Simulation summary

Crystal & Symmetry & Case & measured & Method & Magnetization M [μB/atom] \\
\hline
FeCo$_2$B & - & (010)-oriented film, ~10 Å thick, outermost Co replaced by Pd & - & DFT-LDA & 0.86 \\
Ni6Co3Cu2Al & Immm & - & - & GGA-PBEsol & 0.59 \\
Fe$_4$Al$_3$ & - & (001)-oriented film, approximately 10 Å thick, {100} in cubic notation, with indium replacing the outermost aluminum & - & HSE & 1.54 \\
(11$\bar{2}$0)-oriented NbCoGe surface & P6$_3$mc & 6.0 Å thick film & - & GGA-PBEsol & 0.16 \\
FeRh$_2$Sn & I4/mmm & - & saturation moment per atom 0.925 μB (tetragonally distorted Heusler, 4.2 K) & HSE & 1.06 \\
CrWMn$_2$Rh$_{12}$ & I4/mmm & - & - & r²SCAN & 0.55 \\
CoPdNi$_4$ & C2/m & - & - & r²SCAN & 0.85 \\
Eu$_2$PBr & R$\bar{3}$m & - & - & PBEsol+SOC & 3.44 \\